Simulation summary

Formula & System & Theory & Remark & Reaction threshold energy from thermochemistry at 0 K [eV] \\
\hline
electron-attachment-induced cleavage of vapor-phase BCl$_2$(NSi$_2$H$_6$) into neutral BCl(NSi$_2$H$_6$) and the atomic chlorine anion & - & B2GP-PLYP-D3(BJ)//ωB97X-D3(BJ) & not checked against measurements & 1.55 \\
CdF⁻ + F dissociation channel of electron attachment to an isolated CdF$_2$ molecule & - & PBE0-D3(BJ)//ωB97X-D3(BJ) & not checked against measurements & 2.23 \\
the gas-phase dissociative electron attachment e⁻ + SiFClI → SiClI + F⁻ & - & B2GP-PLYP-D3(BJ)//ωB97X-D3(BJ) & not checked against measurements & 1.33 \\
gas-phase dissociative ionization e⁻ + AlMe3(thf) → AlMe2(thf) + CH3⁺ + 2 e⁻ & thf: tetrahydrofuran & PBE0-D3(BJ)//ωB97X-D3(BJ) & not checked against measurements & 13.51 \\
gas-phase dissociative electron attachment e⁻ + Te(iPr)F → Te(iPr)⁻ + F & - & ωB97M-V//ωB97X-D3(BJ) & not checked against measurements & 1.85 \\
YI(OH)⁻ + I dissociation channel of electron attachment to an isolated YI$_2$(OH) molecule & - & PBE0-D3(BJ)//ωB97X-D3(BJ) & not checked against measurements & 2.81 \\
gas-phase ion-pair formation e⁻ + SiMe3Br → SiMe2Br⁺ + CH3⁻ + e⁻ & - & ωB97M-V//ωB97X-D3(BJ) & not checked against measurements & 10.51 \\
gas-phase dissociative ionization e⁻ + InMe(OSiH3) → InMe⁺ + SiH3O + 2 e⁻ & - & ωB97M-V//ωB97X-D3(BJ) & not checked against measurements & 10.12 \\
the gas-phase dissociative electron attachment e⁻ + PO(OMe) → P(OMe)⁻ + O & - & B2GP-PLYP-D3(BJ)//ωB97X-D3(BJ) & not checked against measurements & 6.46 \\
reaction C$_2$H$_4$(g) + e⁻ → CH$_2$⁺(g) + CH$_2$⁻(g) + e⁻ & parent molecule: ethylene & ωB97M-V//ωB97X-D3(BJ) & not checked against measurements & 17.08 \\
the gas-phase dissociative ionization e⁻ + AlI2 → AlI⁺ + I + 2 e⁻ & - & ωB97M-V//ωB97X-D3(BJ) & not checked against measurements & 10.21 \\
the gas-phase dissociative electron attachment e⁻ + SeO(OH) → Se(OH)⁻ + O & - & ωB97M-V//ωB97X-D3(BJ) & not checked against measurements & 2.32 \\
reaction InF$_2$Cl(g) + e⁻ → InF$_2$⁺(g) + Cl(g) + 2e⁻ & - & B2GP-PLYP-D3(BJ)//ωB97X-D3(BJ) & not checked against measurements & 12.59 \\
gas-phase dissociative electron attachment e⁻ + Cu(acac)2 → Cu(acac) + acac⁻ & acac: acetylacetonato & PBE0-D3(BJ)//ωB97X-D3(BJ) & not checked against measurements & 0.48 \\
the gas-phase dissociative electron attachment e⁻ + MoO(NH2)2 → MoO(NH2)⁻ + NH2 & - & CCSD(T)//ωB97X-D3(BJ) & not checked against measurements; some of this molecule's thresholds have a large triples correction; a ground state's spin is unsure & 2.78 \\
the gas-phase ion-pair formation e⁻ + CH2Br2 → CHBr2⁺ + H⁻ + e⁻ & - & r2SCAN-D4//ωB97X-D3(BJ) & not checked against measurements & 11.33 \\
the gas-phase dissociative ionization e⁻ + BF3(NH3) → BF2(NH3) + F⁺ + 2 e⁻ & - & CCSD(T)//ωB97X-D3(BJ) & not checked against measurements & 24.74 \\
gas-phase dissociative ionization e⁻ + InCl3(NHMe2) → InCl2(NHMe2) + Cl⁺ + 2 e⁻ & - & r2SCAN-D4//ωB97X-D3(BJ) & not checked against measurements & 17.01 \\
dissociative (e,2e) reaction of gas-phase MnO$_2$Cl leading to neutral MnOCl and the O⁺ ion & - & B2GP-PLYP-D3(BJ)//ωB97X-D3(BJ) & not checked against measurements; a ground state's spin is unsure; spin-contaminated & 17.63 \\
gas-phase dissociative ionization e⁻ + LaCl2(OMe) → LaCl(OMe) + Cl⁺ + 2 e⁻ & - & B2GP-PLYP-D3(BJ)//ωB97X-D3(BJ) & not checked against measurements & 18.15 \\
the gas-phase dissociative ionization e⁻ + SnCl2(py) → SnCl2⁺ + pyridine + 2 e⁻ & py: pyridine & B2GP-PLYP-D3(BJ)//ωB97X-D3(BJ) & not checked against measurements & 11.05 \\
dissociative (e,2e) ionization of gas-phase YBr$_2$(NH$_2$) to NH$_2$⁺ and neutral YBr$_2$ & - & PBE0-D3(BJ)//ωB97X-D3(BJ) & not checked against measurements & 15.33 \\
polar dissociation of an isolated HfCl$_2$Br molecule to HfClBr⁺ and Cl⁻ by electron impact & - & B2GP-PLYP-D3(BJ)//ωB97X-D3(BJ) & not checked against measurements & 9.09 \\
OsOCl⁻ + O dissociation channel of electron attachment to an isolated OsO$_2$Cl molecule & - & CCSD(T)//ωB97X-D3(BJ) & not checked against measurements; some of this molecule's thresholds have a large triples correction & 3.53 \\
the gas-phase dissociative electron attachment e⁻ + Zr(CH2SiMe3)Cl3 → ZrCl3 + CH2SiMe3⁻ & - & B2GP-PLYP-D3(BJ)//ωB97X-D3(BJ) & not checked against measurements & 2.47 \\
gas-phase dissociative ionization e⁻ + SiMe(SiH3) → Si(SiH3)⁺ + CH3 + 2 e⁻ & - & CCSD(T)//ωB97X-D3(BJ) & not checked against measurements & 10.67 \\
the gas-phase dissociative electron attachment e⁻ + Ni(CO)2(PH3) → Ni(CO)2⁻ + PH3 & - & CCSD(T)//ωB97X-D3(BJ) & not checked against measurements; some of this molecule's thresholds have a large triples correction; spin-contaminated & 0.83 \\
LaI(OH)⁻ + I dissociation channel of electron attachment to an isolated LaI$_2$(OH) molecule & - & ωB97M-V//ωB97X-D3(BJ) & not checked against measurements & 2.92 \\
gas-phase ion-pair formation e⁻ + BMe2(OCH2CF3) → BMe2⁺ + OCH2CF3⁻ + e⁻ & - & PBE0-D3(BJ)//ωB97X-D3(BJ) & not checked against measurements & 9.40 \\
reaction SnH$_2$(NH$_2$)$_2$(g) + e⁻ → SnH(NH$_2$)$_2$⁺(g) + H(g) + 2e⁻ & - & ωB97M-V//ωB97X-D3(BJ) & not checked against measurements & 9.66 \\
the gas-phase ion-pair formation e⁻ + Pt(acac) → Pt⁺ + acac⁻ + e⁻ & acac: acetylacetonato & ωB97M-V//ωB97X-D3(BJ) & not checked against measurements; far from the other functionals; includes a large, rough spin-orbit shift & 8.75 \\
the gas-phase dissociative ionization e⁻ + isoprene → CH2CHCCH2⁺ + CH3 + 2 e⁻ & parent molecule: 2-methyl-1,3-butadiene & r2SCAN-D4//ωB97X-D3(BJ) & - & 11.07 \\